Simulation summary

| Formula | Symmetry | System | Theory | Remark | Magnetic moment [μ_B/atom] | lab value |
|---|---|---|---|---|---|---|
| triclinic CoZnO2 | P1 | - | GGA-PBE | - | 0.00 | - |
| monoclinic MnPt3Ni2 | P2/m | - | WC | - | 0.54 | - |
| tetragonal copper iron tin selenide | I-42m | biaxially strained by +1.5% in the (001) plane, cell otherwise fixed | HSE03 | - | 0.00 | - |
| orthorhombic BiCrNi2O6 | Ama2 | - | r²SCAN | - | 0.00 | - |
| C14 HfFe2 | P6_3/mmc | constrained to the TiFe2 lattice | GGA-PBEsol | - | 0.33 | unstrained HfFe2 (MgCu2 type, Fd-3m): saturation moment per atom = 0.973 μB |
| trigonal Ti2Mo2CN3 | P3m1 | -1.5% uniaxial deformation along [0001] | rev-vdW-DF2 | doubtful | 0.12 | - |
| rhombohedral Li8VO6 | R-3 | biaxially strained by +2% in the (0001) plane, cell otherwise fixed | GGA-PBE | - | 0.07 | - |
| cubic manganese ditelluride | Pa-3 | constrained to the RuTe2 lattice | GGA-PBE | - | 0.90 | - |
| trigonal Sr2RhMnO6 | P-3m1 | - | r²SCAN | - | 0.40 | - |
| tetragonal SrFeCO2 | P4/mmm | under uniaxial strain of +1.5% in the [001] direction, other dimensions fixed | r2SCAN+rVV10 | - | 0.37 | - |
| tetragonal GdLaSi4 | I-4m2 | - | DFT-LDA | - | 1.13 | - |
| MnFe2Ni9 | P-3m1 | +3% biaxial strain in the (0001) plane, other dimensions held | GGA-PBEsol | - | 1.22 | - |